According to r2SCAN, an arsenic dopant on a selenium site in zinc selenide (ZnSe) (q = -1) has a distance from As to Zn (the 4 nearest Zn) of 2.36 Å and a stretching force constant between As and Zn (the 4 nearest Zn) of 7.1 eV/Å².